DFT results

Crystal, Case, Functional, Remark, "Maximum energy along the proposed reaction path, relative to the separately adsorbed reactants [eV]"
the reaction NH3* + O* → NH2* + OH* on Si-terminated PtSi(011) (axes b < a < c), -, optB88-vdW//rev-vdW-DF2, "the same calculation in rev-vdW-DF2 missed its lab check; the surface itself rearranges; no saddle, as the path falls straight to the products; the top lies below the separated reactants or products", -0.28
ScBr3 + H → ScBr2 + HBr reaction with all species adsorbed on Al/Sc-terminated Al3Sc(111), -, optB88-vdW//rev-vdW-DF2, "the same calculation in rev-vdW-DF2 missed its lab check; no saddle, and the path may rise further; the top lies below the separated reactants or products", 2.52
the reaction acac* + HI* → Hacac* + I* on Rh(111), "Hacac: acetylacetone (enol), acac: acetylacetonate", optB88-vdW//rev-vdW-DF2, "the same calculation in rev-vdW-DF2 missed its lab check; no saddle, as the path falls straight to the products; the top lies below the separated reactants or products", -0.06
elementary step TiBr* + H* ⟶ Ti* + HBr* on N/Ti-terminated TiN(100), -, rev-vdW-DF2, "this method missed its lab check; freeing the products takes more than this barrier; no saddle, and the path may rise further; a reactant or product has no intact minimum", 2.03
step in which adsorbed BH3 and adsorbed Cl react to give adsorbed BH2 and adsorbed HCl on Ru(0001), -, RPBE//rev-vdW-DF2, "no saddle, and the path may rise further; the top lies below the separated reactants or products", 1.86
reaction between surface-bound ZnBr and H that leaves Zn and HBr adsorbed on the (110) plane of tungsten, -, rev-vdW-DF2, "this method missed its lab check; a lower path, on which other bonds change too, may exist; no saddle, and the path may rise further", 2.08
the reaction H2O* + I* → HI* + OH* on Si-terminated IrSi(011) (axes b < a < c), -, r2SCAN+rVV10//rev-vdW-DF2, "the same calculation in rev-vdW-DF2 missed its lab check; a lower minimum lies just before the saddle; probably too high; no saddle, and the path may rise further; the top lies below the separated reactants or products", 0.58
step in which adsorbed CH3OH and adsorbed Cl react to give adsorbed CH3O and adsorbed HCl on Mo(110), -, r2SCAN+rVV10//rev-vdW-DF2, "the same calculation in rev-vdW-DF2 missed its lab check; probably too high; no saddle, and the path may rise further", 1.36
reaction CuI* + Zn* → ZnI* + Cu* on Cu(111), -, optB88-vdW//rev-vdW-DF2, "the same calculation in rev-vdW-DF2 missed its lab check; no saddle, and the path may rise further; the top lies below the separated reactants or products", 0.12
the reaction HI* + O* → OH* + I* on Al/Ni-terminated NiAl(110), -, RPBE//rev-vdW-DF2, "no saddle, as the path falls straight to the products", 0.03
reaction HI* + O* → OH* + I* on Ru/Si-terminated CsCl-type RuSi(110), -, rev-vdW-DF2, this method missed its lab check; no saddle was found on the path, 0.04
AlCl* + H* → Al* + HCl* on Al/Co-terminated CoAl(110), -, r2SCAN+rVV10//rev-vdW-DF2, the same calculation in rev-vdW-DF2 missed its lab check; no saddle was found on the path; the slab's lower magnetic state isn't used; the top lies below the separated reactants or products, 2.77
CoH* + H* → Co* + H2* on Co/Si-terminated CoSi(100), -, rev-vdW-DF2, this method missed its lab check; no saddle was found on the path, 0.35
reaction TaI2* + H* → TaI* + HI* on Al-terminated Al3Ta(110), -, optB88-vdW//rev-vdW-DF2, "the same calculation in rev-vdW-DF2 missed its lab check; no saddle, and the path may rise further", 2.01